DFT results

[r2SCAN+rVV10] HfRh2Ni in P4/mmm: density of states within about 0.2 eV of the Fermi level = 0.934 states/eV per atom, mean Fermi velocity = 3.393 10⁵ m/s
[PBEsol] CsRbLi4Bi2 in Pmm2: elastic Debye temperature = 156.5 K
[PBEsol] HfSnS2 in R-3m: elastic constant C13 = 20.83 GPa, elastic constant C33 = 156.2 GPa, elastic constant C44 = 4.98 GPa, Drude plasma energy (mean over directions) = 5.425 eV, Drude plasma energy (in the basal plane) = 5.987 eV, Drude plasma energy (along c) = 4.072 eV
[mBEEF] Ca2SbPtN2 in Pmmm: volume = 18.5 Å³/atom
[MACE-MPA-0 (machine-learned potential)] LiSc2TaO6 in R3: shear modulus (Hill average) = 60.97 GPa, Young's modulus (Hill average) = 150.7 GPa, elastic constant C11 = 216.6 GPa, elastic constant C12 = 82.30 GPa, elastic constant C13 = 34.12 GPa, elastic constant C33 = 149.8 GPa
[r2SCAN-L] Hf2NbCN2 in I4/mmm: energy of formation = -1.49 eV/atom
[PBEsol+SOC] CdSnN2 in I-42d (remark: without LO-TO splitting): top optical phonon = 652 cm-1
[r2SCAN] Pb2Sn2S3Se in R-3m (remark: without LO-TO splitting): top optical phonon = 232 cm-1
[RPA@r2SCAN] TiW3 in Immm: energy of formation = -0.02 eV/atom
[MACE-MPA-0 (machine-learned potential)] VCrNi8 in P4/m: shear modulus (Hill average) = 92.77 GPa, Young's modulus (Hill average) = 241.7 GPa, elastic constant C11 = 304.0 GPa, elastic constant C12 = 139.8 GPa, elastic constant C13 = 168.7 GPa, elastic constant C33 = 276.5 GPa
[EAM (force field)] Ti3WAl4 in C2/m: volume = 17.4 Å³/atom
[HSE06] Mg2CdZnO4 in P-4m2, +1% biaxial strain in the (001) plane: calculated band gap = 2.92 eV
[GFN1-xTB (tight binding)] B2NP in P3m1, under biaxial strain of +3% in the (10-10) plane: volume = 9.4 Å³/atom
[HSE06] wurtzite CdS in P63mc: calculated smallest direct gap = 2.151 eV; vs lab value: band gap 2.5 eV (wurtzite, bulk)
[HSEsol] HfZrCo4 in F-43m: volume = 12.8 Å³/atom
[HSE06+D3(BJ)] Cd2SCl2 in P-3m1: calculated band gap = 3.02 eV